Calculated properties

sodium gallium chloride NaGaCl₄ (P2₁2₁2₁, orthorhombic), (111) face by r2SCAN+rVV10 => specific surface energy 0.20 J/m²
HfW2O8 (C2/c), (20-1) surface by r²SCAN (remark: perhaps lowered by a distortion) => specific surface energy 0.81 J/m²
Ba3MgNb2O9 (P-3m1), (11-20) surface by r²SCAN => specific surface energy 1.18 J/m²
B2 CuSc, (211) face by r2SCAN+rVV10 => specific surface energy 1.71 J/m²